At the PBEsol level, HfO2: monoclinic HfO2 with 3 C, 1 F and 1 H added, and 3 O removed, in charge state +2, structure 0e5548 shows an energy from the start of -5.67 eV. At the r2SCAN level, TmCuS2 (space group P3m1) shows an elongation of the equilibrium shape of 1.